Formula, Symmetry, System, Method, Remark, ε(0), experimental value
Rb2HCl, "P4/mmm, #123", -, GGA-PBEsol, -, 12, -
LiCaBN2, "I-4m2, #119", -, AM05+U, -, 11, -
3C-SiC, "F-43m, #216", "biaxial ε∥ = +2%, (111) plane", AM05, -, 11, "unstrained SiC (3C, F-43m): static permittivity = 10"
AuAlGeSe4, I-4, -, GGA-PBEsol, doubtful, 14, -
MgSnCl6, "P312, #149", -, GGA-PBEsol, -, 9, -
KAlO2, Pbca, +0.8% biaxial strain in the (001) plane, GGA-PBEsol, -, 8, -
KCNS, "Pbcm, #57", -, GGA-PBEsol, -, 6, "static permittivity = 7.9 (298 K, at 2 MHz)"
K2O, "R-3m, #166", -, GGA-PBEsol, doubtful, 7, K2O (Fm-3m): static permittivity = 16 (at 450 MHz)
ScSeTe, P-1, -, r²SCAN, doubtful, 22, -
Ba2CaTe3, "P-3m1, #164", -, GGA-PBEsol, -, 13, -
GeSiO4, "I41md, #109", "+3% equibiaxial strain in (001), other strain components zero", GGA-PBEsol, -, 22, -
MgPdO3, "P63/mmc, #194", -, GGA-PBEsol, -, 7, -
LiF2H, "R-3m, #166", -, GGA-PBEsol, -, 7, -
Ga2Al4P3As3, P3m1, -, GAM, -, 11, -
Zn2Ti2SnO8, "C2/m, #12", -, GGA-PBEsol, -, 22, -
CdSb2O6, "P-31m, #162", -, GGA-PBEsol, -, 11, -